Calculated properties

At the HSE06 level, the (110) surface of caesium peroxide (Cmce, #64) (13.3 Å film) shows a calculated band gap of 1.95 eV.